Calculated properties

When a 5-layer WS$_{2}$ van der Waals homostructure with an AbA/BcB/CaC/AbA/BcB stacking pattern (stacking written from the bottom layer up, anion sites capitalized) is calculated with r2SCAN+rVV10 (remark: not checked against measurements), the E$_{CBM}$(K) − E$_{vac}$ (top side) is -4.206 eV, the wavefunction weight on layer 1 from the bottom at the conduction band edge E$_{c}$ is 100 %, the wavefunction weight on layer 2 from the bottom at the conduction band edge E$_{c}$ is 0.00 %, the wavefunction weight on layer 3 from the bottom at the conduction band edge E$_{c}$ is 0.00 %, the wavefunction weight on layer 4 from the bottom at the conduction band edge E$_{c}$ is 0.00 % and the wavefunction weight on layer 5 from the bottom at the conduction band edge E$_{c}$ is 0.00 %.

We ran r2SCAN+rVV10 on a 5-layer stack of MoS2 in AbA CaC AbA CaC AbA stacking (sites lettered from the bottom, anions in capitals) (remark: not checked against measurements) and found that its E$_{CBM}$(K) − E$_{vac}$ (top side) is -4.442 eV, its wavefunction weight on layer 1 from the bottom at the conduction band edge E$_{c}$ is 0.00 %, its wavefunction weight on layer 2 from the bottom at the conduction band edge E$_{c}$ is 50 %, its wavefunction weight on layer 3 from the bottom at the conduction band edge E$_{c}$ is 0.00 %, its wavefunction weight on layer 4 from the bottom at the conduction band edge E$_{c}$ is 50 % and its wavefunction weight on layer 5 from the bottom at the conduction band edge E$_{c}$ is 0.00 %.

When a 5-layer stack of WSe2 in AbA CaC AcA CaC AcA stacking (stacking written from the bottom layer up, anion sites capitalized) is calculated with r2SCAN+rVV10 (remark: not checked against measurements), the conduction band edge E$_{c}$ at 0.53 of the Γ–K distance from the zone center, relative to the vacuum level on the upper side is -3.847 eV, the wavefunction weight on layer 1 from the bottom at the conduction band edge E$_{c}$ is 4 %, the wavefunction weight on layer 2 from the bottom at the conduction band edge E$_{c}$ is 21 %, the wavefunction weight on layer 3 from the bottom at the conduction band edge E$_{c}$ is 35 %, the wavefunction weight on layer 4 from the bottom at the conduction band edge E$_{c}$ is 29 % and the wavefunction weight on layer 5 from the bottom at the conduction band edge E$_{c}$ is 10 %.

When a 5-layer stack of BN in Ab Ba Ac Cb Bc stacking (sites lettered from the bottom, anions in capitals) is calculated with HSE06 on r2SCAN+rVV10 geometries (remark: not checked against measurements), the CB edge position (M point) vs. top vacuum level is -0.991 eV, the wavefunction weight on layer 1 from the bottom at the conduction band edge E$_{c}$ is 1 %, the wavefunction weight on layer 2 from the bottom at the conduction band edge E$_{c}$ is 8 %, the wavefunction weight on layer 3 from the bottom at the conduction band edge E$_{c}$ is 23 %, the wavefunction weight on layer 4 from the bottom at the conduction band edge E$_{c}$ is 44 % and the wavefunction weight on layer 5 from the bottom at the conduction band edge E$_{c}$ is 24 %.